First-principles data

According to r2SCAN meta-GGA, Ti2ZnSn in P4/mmm has a volume of 17 Å³ per atom.
At the r2SCAN meta-GGA level, monoclinic ordered SrSn$_2$Sb$_{0.5}$As$_{1.5}$ in Cm, No. 8 shows a volume of 29 Å³ per atom.